{"compound": "Mg3B2N4", "space_group": "Pnna", "method": "r²SCAN", "V/N [Å³ per atom]": 14}
{"compound": "Sn2(PO4)F", "space_group": "P-1", "method": "r2SCAN+rVV10", "V/N [Å³ per atom]": 16}
{"compound": "Mn2SiTe4", "space_group": "P-4m2", "method": "r2SCAN+rVV10", "V/N [Å³ per atom]": 30}
{"compound": "gallium molybdenum oxide (GaMoO4)", "space_group": "I41md", "method": "r2SCAN+U", "V/N [Å³ per atom]": 11}